Relaxed structures from a DFT study of gaseous Sb(SiMe3)Cl2; name: dichloro(trimethylsilyl)antimony

They can include metastable forms and fragments. An ion may have rearranged or come apart. Learned potentials proposed many of the starting structures.

The neutral form of Sb(SiMe3)Cl2 (3 C, 2 Cl, 9 H, 1 Sb and 1 Si atoms, singlet), relaxed in ωB97X-D3(BJ):
16
pbc="F F F"
Sb 1.839 0.564 1.68
C -1.626 0.741 0.826
Si -0.094 -0.079 0.132
C -0.216 -1.945 0.188
C 0.303 0.537 -1.58
H -1.498 1.834 0.862
H -1.851 0.387 1.845
H -2.5 0.522 0.192
H 0.727 -2.404 -0.147
H -0.436 -2.309 1.203
H -1.021 -2.297 -0.479
H -0.51 0.271 -2.275
H 0.423 1.63 -1.585
H 1.238 0.088 -1.949
Cl 1.813 2.788 0.915
Cl 3.41 -0.327 0.173

The cation of Sb(SiMe3)Cl2 (3 C, 2 Cl, 9 H, 1 Sb and 1 Si atoms, charge +1, doublet), relaxed in ωB97X-D3(BJ):
16
pbc="F F F"
Sb -1.916 1.224 0.979
C -0.383 -1.635 -0.392
Si 0.328 0.037 -0.09
C 0.591 1.118 -1.559
C 1.483 0.217 1.333
H -0.705 -2.125 0.538
H -1.22 -1.611 -1.106
H 0.421 -2.251 -0.837
H 0.844 2.152 -1.281
H 1.445 0.709 -2.129
H -0.281 1.118 -2.231
H 2.429 -0.288 1.064
H 1.098 -0.273 2.24
H 1.721 1.268 1.553
Cl -3.428 0.68 -0.639
Cl -2.426 -0.34 2.557

The anion of Sb(SiMe3)Cl2 (3 C, 2 Cl, 9 H, 1 Sb and 1 Si atoms, charge -1, doublet), relaxed in ωB97X-D3(BJ):
16
pbc="F F F"
Sb -2.035 -0.535 1.65
C 0.866 -1.598 -0.289
Si -0.108 -0.026 0.066
C -0.676 0.677 -1.582
C 1.048 1.231 0.86
H 1.208 -2.049 0.654
H 1.743 -1.373 -0.921
H 0.239 -2.333 -0.819
H -1.351 -0.023 -2.098
H -1.235 1.614 -1.441
H 0.2 0.873 -2.226
H 1.926 1.411 0.215
H 0.53 2.191 1.014
H 1.391 0.86 1.837
Cl -3.718 0.424 -0.082
Cl -0.029 -1.345 3.162

The neutral form of Sb(SiMe3)Cl (3 C, 1 Cl, 9 H, 1 Sb and 1 Si atoms, doublet), relaxed in ωB97X-D3(BJ):
15
pbc="F F F"
Sb 1.415 0.599 2.285
C -0.166 -1.736 0.048
Si -0.009 0.119 0.227
C -1.69 0.912 0.481
C 0.856 0.849 -1.261
H -0.707 -2.177 0.899
H 0.829 -2.202 -0.005
H -0.714 -1.988 -0.875
H -2.199 0.501 1.367
H -1.606 2.003 0.608
H -2.335 0.725 -0.394
H 0.924 1.945 -1.189
H 1.877 0.447 -1.347
H 0.308 0.599 -2.185
Cl 3.217 -0.595 1.34

The cation of Sb(SiMe3)Cl (3 C, 1 Cl, 9 H, 1 Sb and 1 Si atoms, charge +1, triplet), relaxed in ωB97X-D3(BJ):
15
pbc="F F F"
Sb -0.904 0.902 3.465
C -0.425 -1.655 0.469
Si 0.139 0.019 -0.057
C -1.197 1.213 -0.488
C 1.652 0.077 -1.101
H -1.247 -1.612 1.2
H 0.4 -2.249 0.889
H -0.805 -2.189 -0.419
H -2.009 1.223 0.255
H -0.806 2.235 -0.608
H -1.64 0.908 -1.452
H 2.017 1.107 -1.234
H 2.46 -0.541 -0.683
H 1.403 -0.323 -2.099
Cl 0.963 0.883 1.862

The anion of Sb(SiMe3)Cl (3 C, 1 Cl, 9 H, 1 Sb and 1 Si atoms, charge -1, singlet), relaxed in ωB97X-D3(BJ):
15
pbc="F F F"
Sb 1.406 0.635 2.367
C -0.176 -1.71 0.013
Si 0.064 0.138 0.327
C -1.666 0.9 0.491
C 0.822 0.829 -1.262
H -0.749 -2.168 0.836
H 0.809 -2.204 -0.023
H -0.702 -1.902 -0.939
H -2.195 0.49 1.368
H -1.605 1.994 0.611
H -2.275 0.687 -0.406
H 0.86 1.929 -1.222
H 1.857 0.462 -1.36
H 0.252 0.523 -2.158
Cl 3.299 -0.602 1.356
